| Formula | Space group | System | Theory | Remark | Result |
|---|---|---|---|---|---|
| calcium titanate-type MgAl$_2$O$_4$ | - | free holes | r2SCAN with spin–orbit coupling | - | maximum PF/τ at room temperature 18 ×10¹⁰ W/(m K² s); maximum PF/τ at 600 K 39 ×10¹⁰ W/(m K² s); maximum PF/τ at 900 K 52 ×10¹⁰ W/(m K² s) |
| La$_2$Pd$_2$Ag | P4/mbm | - | r2SCAN meta-GGA | - | critical temperature T$_c$ (Coulomb pseudopotential μ* = 0.10) 2.0 K; critical temperature T$_c$ (Coulomb pseudopotential μ* = 0.16) 0.86 K |
| CuPt2S4 | P2/m | holes | HSE06 with spin–orbit coupling | - | S (600 K, doping 1e+18 cm⁻³) 699 μV K⁻¹; S (600 K, doping 1e+19 cm⁻³) 501 μV K⁻¹; S (600 K, doping 1e+20 cm⁻³) 306 μV K⁻¹; S (600 K, doping 1e+21 cm⁻³) 111 μV K⁻¹ |
| La$_7$Mo$_7$O$_{30}$ | R$\bar{3}$ | for T = 600 K | r2SCAN+U | - | median MFP of heat-carrying phonons 11 nm; κ-weighted median phonon speed 2.4 km s⁻¹; κ-weighted median phonon relaxation time 3.9 ps |
| Li3Sc3ZrSe8 | R-3m | - | r2SCAN meta-GGA | - | average vibrational frequency of the lithium atoms 194 cm-1; average vibrational frequency of the scandium atoms 196 cm-1; average vibrational frequency of the zirconium atoms 144 cm-1; average vibrational frequency of the selenium atoms 139 cm-1 |
| Cd(OH)Cl | P6$_3$mc | - | r2SCAN+rVV10 | - | vibrational free energy at 50 K 107 meV atom⁻¹; vibrational free energy at 100 K 104 meV atom⁻¹; vibrational free energy at 200 K 89 meV atom⁻¹; vibrational free energy at 298 K 67 meV atom⁻¹; vibrational free energy at 600 K -37 meV atom⁻¹; vibrational free energy at 1000 K -226 meV atom⁻¹ |
| SnNTe | P21/c | - | r2SCAN and r2SCAN+rVV10 | has imaginary modes | electronic contribution to the dielectric constant 21.7; n 4.66; birefringence Δn 3.653; reflectivity below the band gap 0.418; electronic polarizability 20.1 Å³ per formula unit; max. polar LO freq. 163 cm-1 |
| PdSeO$_4$ | C2/c | for T = 300 K | r2SCAN meta-GGA | - | cubic anharmonicity of the forces at classical thermal amplitudes as a percentage of the harmonic term 17; four-phonon scattering as a percentage of all scattering of heat-carrying phonons 32; wave-like tunneling share of κ$_L$ in percent 6 |
| α-PbAlO(BO$_3$) | - | for T = 300 K | r2SCAN meta-GGA | - | lattice contribution to the thermal conductivity 5.1 W/m-K; isotopically pure lattice thermal conductivity 5.1 W/m-K; κ$_L$ at 100 nm grain size 3.6 W/m-K; lattice thermal diffusivity (D$_{lat}$) 2.2 mm²/s; heat capacity at constant volume (C$_v$) 2.32 MJ/(m³ K); heat-capacity-weighted anharmonic phonon linewidth as a percentage of frequency 1.7 |
| MgInRhO4 | P4122 | - | r2SCAN meta-GGA | - | rms vibrational amplitude of magnesium in the c direction at 298 K 0.074 Å; Mg RMS displacement ⊥ c at 298 K 0.073 Å; rms vibrational amplitude of indium in the c direction at 298 K 0.069 Å; In RMS displacement ⊥ c at 298 K 0.068 Å; rms vibrational amplitude of rhodium in the c direction at 298 K 0.056 Å; Rh RMS displacement ⊥ c at 298 K 0.056 Å |
| ZnGaAlTe3Se | P1 | - | HSE06 with spin–orbit coupling | - | ratio of electrical conductivity to relaxation time at 900 K without doping 2.9e-05 ×10¹⁸ per Ω m s |
| Ag3BiTe4 | C2/m | - | r2SCAN+rVV10 | - | V/N 27.2 Å³ per atom |
| 6H-Ba$_3$LuRu$_2$O$_9$ | - | - | r2SCAN meta-GGA | - | per-axis rms displacement of Ba atoms from equilibrium at 298 K 0.088 Å; per-axis rms displacement of Lu atoms from equilibrium at 298 K 0.059 Å; per-axis rms displacement of Ru atoms from equilibrium at 298 K 0.056 Å; per-axis rms displacement of O atoms from equilibrium at 298 K 0.092 Å |
| ordered Mg$_{0.2}$Cd$_{0.8}$O | I4/m | - | r2SCAN meta-GGA | - | per-axis rms displacement of Mg atoms from equilibrium at 298 K 0.093 Å; per-axis rms displacement of Cd atoms from equilibrium at 298 K 0.076 Å; per-axis rms displacement of O atoms from equilibrium at 298 K 0.088 Å |
| CuCdGaS$_3$ | Cm | for T = 600 K | r2SCAN meta-GGA | - | frequency ω at which the normalized cumulative κ$_L$ of 100 nm grains reaches 50% 44 cm-1; frequency ω at which the normalized cumulative κ$_L$ of 100 nm grains reaches 90% 101 cm-1 |
| LaSF | P6$_3$/mmc | for T = 300 K | r2SCAN meta-GGA | - | frequency at 50% cumulative lattice thermal conductivity 83 cm-1; frequency at 90% cumulative lattice thermal conductivity 168 cm-1 |